DFT results

compound & case & functional & remark & gas-phase electronic contribution to the activation free energy at 25 °C [kJ mol⁻¹] & implicit solvation contribution to the free energy barrier at 25 °C [kJ mol⁻¹] & zero-point correction to the Gibbs free energy barrier at 25 °C [kJ mol⁻¹] & ΔH$_{therm}$ contribution to ΔG‡(25 °C) [kJ mol⁻¹] & entropy term (-TΔS) of the free energy barrier at 25 °C [kJ mol⁻¹] \\
\hline
cleavage of the Si-N bond in SiF$_3$-N(SiH$_3$)$_2$ (Si3N4 cluster model) by aqueous F⁻ in the presence of NH$_4$⁺ & 3 further explicit waters, etchant at 1 mol/L, its parts already together, associative path & ωB97M-V/SMD//B3LYP-D4 & this method missed its lab check; ωB97M-V's Si-N barriers are far below those from measured etch rates & 23.1 & 19.7 & -10.0 & -4.9 & 11.6 \\
the aqueous cleavage of the In-O bond of In(OH)2(H2O)-OSn(OH)3 (a cluster model of an oxide of In, Ga, Zn or Sn, such as IGZO or ITO) by H2O2 (keeping its O-O bond) & 3 further explicit waters, etchant at 1 mol/L, a path on which the metal first binds the new group & ωB97M-V/SMD//B3LYP-D4 & this method missed its lab check; the metal has fewer neighbors than in many solids, so may react far more easily than its film; the metal may hold too few waters; ωB97M-V's barriers on metals are below measured ones; forms with a further bridge, which can be much lower, were left out & 44.9 & -8.7 & 1.3 & -4.3 & 8.4 \\
aqueous hydrolysis of the silicon–nitrogen bond by H2O in silicon nitride modeled as the Si(NH$_2$)$_2$F-NHSiH$_3$ cluster & 1 further explicit water, in pure water, associative path & ωB97M-V/SMD//B3LYP-D4 & this method missed its lab check; ωB97M-V's Si-N barriers are far below those from measured etch rates & 11.0 & 14.3 & 4.9 & -7.6 & 51.5 \\
Si(SiH$_3$)$_3$-H + HCl (Si-H cleavage in water, Si cluster model) & 3 further explicit waters, etchant at 1 mol/L, its parts already together, direct path with no adduct & ωB97M-V/SMD//B3LYP-D4 & this method missed its lab check & 38.4 & 27.3 & -8.4 & 7.2 & 37.1 \\
Si–Si bond breaking by HF attack on Si(SiH$_3$)$_2$(OH)-SiH$_3$ in water (cluster model for Si) & 2 further explicit waters, etchant at 1 mol/L, associative path & ωB97M-V/SMD//B3LYP-D4 & this method missed its lab check & 72.1 & -21.4 & 4.1 & -2.2 & 53.4 \\
the aqueous cleavage of the Si-F bond of Si(OH)3-F by water (helped by F⁻) & 3 further explicit waters, etchant at 1 mol/L, associative path & ωB97M-V/SMD//B3LYP-D4 & this method missed its lab check & -60.7 & 49.5 & 7.1 & -5.8 & 64.8 \\
In–N bond cleavage in In(OH)$_2$(H$_2$O)-NHIn(OH)$_2$(H$_2$O) (a cluster model of InN) by H$_3$PO$_4$ in aqueous solution & 3 further explicit waters, etchant at 1 mol/L, a path on which the metal first binds the new group & ωB97M-V/SMD//B3LYP-D4 & this method missed its lab check; the metal has fewer neighbors than in many solids, so may react far more easily than its film; the metal may hold too few waters; ωB97M-V's barriers on metals are below measured ones; forms with a further bridge, which can be much lower, were left out & 107.5 & -16.7 & -8.1 & -0.7 & 0.0 \\
Si–Ge oxidation reaction between HO$_2$⁻ and the Si(GeH$_3$)(OH)$_2$–GeH$_3$ molecular cluster model of SiGe in aqueous solution & 3 further explicit waters, etchant at 1 mol/L, multistep oxidation & ωB97M-V/SMD//B3LYP-D4 & this method missed its lab check; ωB97M-V's barriers for Ge and SiGe are far above those from measured etch rates & 41.9 & -14.1 & 0.4 & -2.6 & 8.5 \\